Simulation summary

| crystal | system | functional | minimum F–As interatomic distance in charge state +1 [Å] | displacement of F from the lattice site in charge state +1 [Å] | minimum F–As interatomic distance in charge state 0 [Å] | displacement of F from the lattice site in charge state 0 [Å] | minimum F–As interatomic distance in charge state -1 [Å] | displacement of F from the lattice site in charge state -1 [Å] |
|---|---|---|---|---|---|---|---|---|
| α-arsenic triselenide | F-for-Se substitution, occupying 4e with 2 As neighbours at an average 2.41 Å | HSE06 | 1.77 | 0.66 | 1.77 | 0.69 | 1.79 | 1.17 |